LiSr2Ge2 (C2/m) / r2SCAN / volumetric mass density: 4.11 g/cm³ / energy relative to competing phases: 26 meV/atom / cohesive energy Ec: 3.19 eV/atom / electronic DOS g(EF): 0.49 per eV per atom
Pd7Ag (Fm-3m) / r2SCAN / volumetric mass density: 11.63 g/cm³ / energy relative to competing phases: 3 meV/atom / cohesive energy Ec: 3.96 eV/atom / electronic DOS g(EF): 1.14 per eV per atom
Sr3Rh2Sb3 (Cmcm) / r2SCAN+rVV10 (remark: another defect is cheaper) / energy cost of the most favourable interchange of two atoms of different species: 2.28 eV
Sc3SbSe2 (P-3m1) / r2SCAN / volumetric mass density: 5.22 g/cm³ / cohesive energy Ec: 4.85 eV/atom / electronic DOS g(EF): 0.515 per eV per atom
Rb2Pt3S4 (Fmmm) / HSE06 / formation energy per atom: -0.88 eV/atom
Y6TeO12 (R-3), (0001) face / r2SCAN / ionization potential (IP): 6.27 eV
NaScHfO4 (Pmc21) / r2SCAN+rVV10 / electron effective mass for density of states calculations: 1.90 m_e / DOS effective mass md* for holes: 3.12 m_e / minimum energy separation to the next conduction band for states near the CBM: 0.03 eV / effective electron mass mn* in the direction of lowest mass: 0.65 m_e / largest principal value of the conduction-band effective mass tensor: 8.55 m_e / energy of the lowest opposite-spin conduction state above the conduction band minimum: 0.00 eV
perovskite HoVO3, (121) face / r2SCAN+U / adsorption energy for CO bound to a cationic metal or metalloid centre: -0.86 eV
Cs2GeCl6 (Fm-3m) / G0W0 with spin-orbit coupling / theoretical bandgap: 5.00 eV
LiTi4VO8 (C2/m) / r2SCAN+U / modulus of rigidity: 62 GPa / tensile modulus: 155 GPa
HfTiInN (P-3m1) / r2SCAN / formation energy per atom: -1.16 eV/atom
Gd3Al2 (P42/mnm) / r2SCAN / root-mean-square Fermi speed ⟨v_F²⟩^(1/2): 2.58 10⁵ m/s / intraband plasma frequency for a-axis polarisation: 1.62 eV / intraband plasma frequency for b-axis polarisation: 1.62 eV / plasma energy along the c direction: 2.27 eV